DFT results

Crystal & Case & Theory & Remark & log10 of the rate constant from the adsorbed state in s⁻¹ at 250 °C \\
\hline
a-SiO$_2$ with a surface OH coverage of 4.1 per nm² & reaction [C4H7O2]* + HfCp(NMe2)3 → NMe2* + [C4H7O2]Hf(C5H5)(NMe2)2 (HfCp(NMe2)3 = (cyclopentadienyl)tris(dimethylamido)hafnium) at a full inhibitor layer of butanoic acid (bound by nPrCOOH + OH* → C4H7O2* + H2O; 3.4 per nm²), supercell area 1.45 nm², p$_{gas}$ = 10 Pa & transition-state theory on HSE06-D3(BJ)//r2SCAN+rVV10 & not checked against measurements; from a constrained structure, not a true saddle; one patch of a glass that a learned potential made; the slab has a lower form; with estimated vibrations & -13.5 \\